Simulation summary

Crystal	Case	Theory	Result
Hf0.5Zr0.5O2:(V,N) in the polar Pca2₁ phase, 6.25% cation-site V and 3.12% anion-site N	zero stress, one Hf15Zr15V2O62N2 special quasirandom structure (SQS)	r2SCAN+rVV10	mean net Bader charge of V 2.19 e; mean net Bader charge of Hf 2.73 e; mean net Bader charge of Zr 2.69 e; mean net Bader charge of O -1.34 e; mean net Bader charge of N -1.18 e
monoclinic (P21/c) HfO2 with V on 6.25% of the cation sites and N on 3.12% of the anion sites	stress-free, one quasi-random Hf30V2O62N2 cell	r2SCAN+rVV10	mean net Bader charge of V 2.17 e; mean net Bader charge of Hf 2.72 e; mean net Bader charge of O -1.35 e; mean net Bader charge of N -1.13 e